Calculated properties

formula & case & functional & remark & result \\
\hline
Ti(NMe2)4 adsorbed on Mo(110), with half a layer of O in threefold hollows (2×1) & intact molecule, surface coverage 0.89 nm^-2 & r2SCAN+rVV10 & not checked against measurements; at best metastable, as a reacted form is lower in r2SCAN+rVV10 & adsorption energy E$_{ads}$ (negative = exothermic) -2.24 eV \\
a-In–Ga–Zn–O with cation ratio In:Ga:Zn = 2:1:2 & O atom (bonded to 1 In and 2 Zn; to 1 In, 1 Ga and 2 Zn without the defect; 1.59 Å from the defect) at interstitial H (charge -1; as a hydroxyl; nearest metals Zn at 2.4 Å, In at 2.5 Å, Zn at 2.7 Å, Zn at 2.7 Å and In at 2.9 Å) & HSE06 on r2SCAN geometries & such values missed their lab check; a learned potential made the glass; metals trap two of the electrons, and in HSE06 such forms are almost never as stable as charge +1; includes a lasting rearrangement of the glass; the sign means little, as η is near 1 & ¹⁷O quadrupole coupling constant (C_Q) 2.99 MHz \\
the reaction CH3F* → CH3* + F* on Al-terminated γ-TiAl(110) & - & harmonic transition-state theory on RPBE//rev-vdW-DF2 & may include the slab's own magnetism; the program warned about an electronic state & lg(k$_{fwd}$/s⁻¹) at 200 °C 8.2; lg(k$_{fwd}$/s⁻¹) at 300 °C 9.1; lg(k$_{fwd}$/s⁻¹) at 400 °C 9.7; log10(k$_{rev}$/s⁻¹) at 300 °C, per site at unit coverages -5.5; common logarithm of the reaction probability per molecule striking the surface from the gas at 300 °C -6.2 \\
an isolated pair of neutral Cl and Ru atoms & lowest electronic state found, head-on collision, by centre-of-mass energy & scalar-relativistic r2SCAN & not checked against measurements & minimum interatomic separation R$_{min}$ in a collision at 1 eV 1.671 angstrom; minimum interatomic separation R$_{min}$ in a collision at 3 eV 1.607 angstrom; minimum interatomic separation R$_{min}$ in a collision at 10 eV 1.463 angstrom; minimum interatomic separation R$_{min}$ in a collision at 30 eV 1.260 angstrom; minimum interatomic separation R$_{min}$ in a collision at 100 eV 1.011 angstrom; minimum interatomic separation R$_{min}$ in a collision at 300 eV 0.793 angstrom \\